Computed values

the Σ11 (77-1)/(-5-57)[1-10] asymmetric tilt grain boundary in fcc Ag was studied in DFT (r2SCAN) (remark: a lower structure may exist), where its min. Ag-Ag interatomic distance, d_min equals 2.68 angstrom.